Computed values

atomic H on O-precovered Ru(10-15) (13.3 O/nm²), slab cell with a surface area of 1.35 nm² / rev-vdW-DF2 (remark: the layer rearranges into a higher form than its reference, and a lower one may exist; the search may have missed a lower arrangement of the layer) / shortest H–Ru bond length between adsorbate and surface 1.74 angstrom
H2 on an initially clean (110) surface of RuAl, not dissociated, surface concentration 1.00E14 cm-2 / RPBE (remark: partly dissociated, with a bond stretched by over 18%) / shortest bond from adsorbate H to surface Ru 1.72 angstrom